{"compound": "YInMo2O8", "space_group": "P-3m1", "method": "r²SCAN+U", "electron DOS effective mass [m₀]": 3.8, "CB effective density of states at 300 K [cm^-3]": 1.9e+20, "energy distance from the lowest conduction band to the next [eV]": 0.00, "hole effective mass m_h* [m₀]": 2.6, "m_h* (DOS) [m₀]": 2.8, "effective density of states in the valence band at 300 K [cm^-3]": 1.2e+20}
{"compound": "Zr6RhIn2", "space_group": "P-62m", "method": "DFT (r2SCAN)", "μ_0M_s [T]": 0.077, "P(E_F) [%]": -15}
{"compound": "HfZr2TiO", "space_group": "P4/mmm", "method": "DFT (r2SCAN)", "EFG V_zz (O) [×10²¹ V/m²]": -0.87, "O quadrupolar asymmetry parameter η_Q": 0.00, "O quadrupolar coupling magnitude [MHz]": 0.541, "max. NQR freq. (O) [MHz]": 0.162}
{"compound": "HoAu2", "space_group": "I4/mmm", "method": "DFT (r2SCAN)", "mean imaginary dielectric constant ε₂ due to interband transitions at wavelengths of 800 to 2500 nm": 11}